F/a-Al$_{2}$O$_{3}$ at 7.2 F atoms nm⁻², surface Al atom (bonded to 2 F and O, and to F of the adsorbate; 0.2 Å below the adsorbate-free surface's top heavy atom) beside intact adsorbed BF3, at a coverage of 0.90/nm² / r2SCAN ΔSCF on r2SCAN+rVV10 geometries (remark: its lab check passed, but had no case like this; one small patch, and a learned potential made the glass; the surface is metastable, as it has a lower form; its calibration, in a metal, may not carry over; a bond of the surface opens) / Al 2p3/2 XPS peak position on a binding-energy scale zeroed at the adsorbate-free surface's vacuum level and calibrated with one measured line 81.31 eV